Simulation summary

- WAl<sub>5</sub> [P6<sub>3</sub>22, No. 182], substitutional indium impurity at the tungsten site, 1 of 8 replaced: PBEsol DOS within ~0.4 eV of E<sub>F</sub> 0.290 states/eV per atom
- La<sub>5</sub>Zn<sub>2</sub>Sn [I4/mcm, No. 140], neutral tin-on-zinc antisite defect, cell size N<sub>atoms</sub> = 32: PBEsol DOS within ~0.4 eV of E<sub>F</sub> 1.209 states/eV per atom
- UReB<sub>3</sub> [P6<sub>3</sub>/mmc, No. 194]: r2SCAN+SOC DOS within ~0.4 eV of E<sub>F</sub> 0.674 states/eV per atom
- Zr<sub>6</sub>CuGa<sub>2</sub> [P31m, No. 157], substitutional cadmium impurity at the gallium site, 1 of 12 replaced: PBEsol DOS within ~0.4 eV of E<sub>F</sub> 1.116 states/eV per atom
- Sc<sub>7</sub>As<sub>2</sub>Te<sub>2</sub> [Imm2, No. 44], neutral native tellurium interstitial, cell size N<sub>atoms</sub> = 33: HSE06 (remark: doubtful: the average over energy may be far from the value at the Fermi level itself, and can even change the other way) DOS within ~0.4 eV of E<sub>F</sub> 0.504 states/eV per atom
- CdSn7O8 [Pmm2], neutral H interstitial, 32-atom cell: LDA DOS within ~0.4 eV of E<sub>F</sub> 0.093 states/eV per atom
- AgTi2ZrN [P4/mmm], hafnium substitutional on zirconium, dopant: Hf, 25%: rev-vdW-DF2 DOS within ~0.4 eV of E<sub>F</sub> 0.811 states/eV per atom
- WMo2Cr [P4/mmm], Nb substituting for Mo, 1 in 16: r2SCAN-L DOS within ~0.4 eV of E<sub>F</sub> 0.659 states/eV per atom